We ran PBEsol on ordered FrRb2I0.5Br2.5 (space group C2/m, #12) and found that its average electronic part of the relative permittivity is 2.711 and its long-wavelength index of refraction (isotropic average) is 1.646.
When SrPtP (space group P63/mmc, #194) is calculated with PET-OMAD-S (machine-learned potential), the E_f is -1.13 eV/atom.
We ran HSEsol on AlBN2 (space group Pm) (+1.5% biaxial strain in the (100) plane) and found that its calculated electronic band gap is 2.54 eV.
When Cu2HgPbS4 (space group I-42m, #121) (at 1 GPa) is calculated with SevenNet-0 (machine-learned potential), the cell volume per atom is 22.5 Å^3/atom.